r2SCAN gives IrRh (space group P4/mmm) a mean Bader basin volume V_Bader of Rh of 13.0 Å³ and a mean Bader basin volume V_Bader of Ir of 14.9 Å³.
r2SCAN+rVV10 predicts that Au2BaInSe4 (space group I222) has a mean Bader basin volume V_Bader of Ba of 26.4 Å³, a mean Bader basin volume V_Bader of Au of 24.6 Å³, a mean Bader basin volume V_Bader of In of 19.1 Å³ and a mean Bader basin volume V_Bader of Se of 29.9 Å³.
r2SCAN predicts that SrMoMnP2 (space group I-4m2) has a mean Bader basin volume V_Bader of Sr of 19.0 Å³, a mean Bader basin volume V_Bader of Mo of 16.7 Å³, a mean Bader basin volume V_Bader of Mn of 12.2 Å³ and a mean Bader basin volume V_Bader of P of 24.2 Å³.
r2SCAN predicts that Ga2Mn3Zn (space group P4/mmm) has a mean Bader basin volume V_Bader of Mn of 12.8 Å³, a mean Bader basin volume V_Bader of Zn of 14.9 Å³ and a mean Bader basin volume V_Bader of Ga of 15.6 Å³.
r2SCAN gives Cu10HfSc (space group Pmmm) a mean Bader basin volume V_Bader of Sc of 11.7 Å³, a mean Bader basin volume V_Bader of Hf of 15.0 Å³ and a mean Bader basin volume V_Bader of Cu of 13.6 Å³.
r2SCAN predicts that RhSi3Tb2 (space group P63/mmc) has a mean Bader basin volume V_Bader of Tb of 16.6 Å³, a mean Bader basin volume V_Bader of Rh of 22.8 Å³ and a mean Bader basin volume V_Bader of Si of 19.5 Å³.
r2SCAN gives Ni6SiTe2 (space group I4mm) a mean Bader basin volume V_Bader of Ni of 11.2 Å³, a mean Bader basin volume V_Bader of Si of 11.2 Å³ and a mean Bader basin volume V_Bader of Te of 24.2 Å³.
r2SCAN predicts that Ba4Hf3O10 (space group I4/mmm) has a mean Bader basin volume V_Bader of Ba of 23.1 Å³, a mean Bader basin volume V_Bader of Hf of 9.8 Å³ and a mean Bader basin volume V_Bader of O of 14.1 Å³.
r2SCAN predicts that AlAs2KO7 (space group P-1) has a mean Bader basin volume V_Bader of K of 20.2 Å³, a mean Bader basin volume V_Bader of Al of 3.2 Å³, a mean Bader basin volume V_Bader of As of 7.6 Å³ and a mean Bader basin volume V_Bader of O of 15.5 Å³.
r2SCAN gives Nb3O24Sc11 (space group P1) a mean Bader basin volume V_Bader of Sc of 8.4 Å³, a mean Bader basin volume V_Bader of Nb of 9.0 Å³ and a mean Bader basin volume V_Bader of O of 12.9 Å³.
r2SCAN gives LiRbS3Zr (space group P21/m) a mean Bader basin volume V_Bader of Rb of 27.8 Å³, a mean Bader basin volume V_Bader of Li of 3.3 Å³, a mean Bader basin volume V_Bader of Zr of 12.7 Å³ and a mean Bader basin volume V_Bader of S of 33.0 Å³.
r2SCAN+rVV10 gives Ba2In2Bi5 (space group P4/mmm) a mean Bader basin volume V_Bader of Ba of 29.2 Å³, a mean Bader basin volume V_Bader of In of 29.1 Å³ and a mean Bader basin volume V_Bader of Bi of 37.1 Å³.
r2SCAN+rVV10 predicts that MnNa2Pa2Se6 (space group C2/m) has a mean Bader basin volume V_Bader of Na of 9.6 Å³, a mean Bader basin volume V_Bader of Mn of 13.4 Å³, a mean Bader basin volume V_Bader of Pa of 21.2 Å³ and a mean Bader basin volume V_Bader of Se of 37.0 Å³.
r2SCAN gives FeIr3 (space group Cmmm) a mean Bader basin volume V_Bader of Fe of 9.5 Å³ and a mean Bader basin volume V_Bader of Ir of 15.3 Å³.
r2SCAN gives LaPd4In8 (space group I4/mmm) a mean Bader basin volume V_Bader of La of 23.7 Å³, a mean Bader basin volume V_Bader of Pd of 19.8 Å³ and a mean Bader basin volume V_Bader of In of 20.8 Å³.
r2SCAN gives Cr2K2S6Ti (space group C2/m) a mean Bader basin volume V_Bader of K of 21.0 Å³, a mean Bader basin volume V_Bader of Cr of 9.7 Å³, a mean Bader basin volume V_Bader of Ti of 8.8 Å³ and a mean Bader basin volume V_Bader of S of 27.4 Å³.
r2SCAN predicts that NiPtRhRu (space group I-4m2) has a mean Bader basin volume V_Bader of Ni of 10.1 Å³, a mean Bader basin volume V_Bader of Ru of 13.5 Å³, a mean Bader basin volume V_Bader of Rh of 13.7 Å³ and a mean Bader basin volume V_Bader of Pt of 15.8 Å³.
r2SCAN+U gives CoO7P2 (space group P-1) a mean Bader basin volume V_Bader of Co of 6.5 Å³, a mean Bader basin volume V_Bader of P of 2.8 Å³ and a mean Bader basin volume V_Bader of O of 14.0 Å³.
r2SCAN gives AsGeZr (space group Pnma) a mean Bader basin volume V_Bader of Zr of 14.2 Å³, a mean Bader basin volume V_Bader of Ge of 19.2 Å³ and a mean Bader basin volume V_Bader of As of 23.7 Å³.
r2SCAN predicts that Pd6TaTi (space group P4/mmm) has a mean Bader basin volume V_Bader of Ti of 9.9 Å³, a mean Bader basin volume V_Bader of Ta of 13.0 Å³ and a mean Bader basin volume V_Bader of Pd of 16.3 Å³.
r2SCAN gives CaCu5-type Fe5Gd (space group P6/mmm) a mean Bader basin volume V_Bader of Gd of 17.2 Å³ and a mean Bader basin volume V_Bader of Fe of 14.7 Å³.
r2SCAN gives Fe2SbTe3 (space group Pm) a mean Bader basin volume V_Bader of Fe of 12.5 Å³, a mean Bader basin volume V_Bader of Sb of 24.6 Å³ and a mean Bader basin volume V_Bader of Te of 26.3 Å³.
r2SCAN gives Rh3Y5 (space group P4/ncc) a mean Bader basin volume V_Bader of Y of 17.5 Å³ and a mean Bader basin volume V_Bader of Rh of 33.8 Å³.
r2SCAN gives Mg3Pd12Sb (space group P4/mmm) a mean Bader basin volume V_Bader of Mg of 5.4 Å³, a mean Bader basin volume V_Bader of Pd of 17.9 Å³ and a mean Bader basin volume V_Bader of Sb of 16.6 Å³.